Calculated properties

| Formula | Symmetry | System | Functional | Remark | low-frequency dielectric constant | experiment |
|---|---|---|---|---|---|---|
| SeS$_2$ | C2, no. 5 | -1% biaxial strain in the (010) plane | PBE+D3(BJ) | - | 10 | - |
| Al3Sb2Bi | I-4m2 | - | GGA-PBE | doubtful | 18 | - |
| PbCaF$_4$ | R-3m, no. 166 | - | GGA-PBEsol | - | 15 | - |
| tetragonal TiBaO$_3$ | P4mm, no. 99 | -1.5% biaxial strain in the (001) plane | GGA-PBEsol | - | 98 | unstrained TiBaO3 (P4mm): static permittivity = 1700 (poled ceramic) |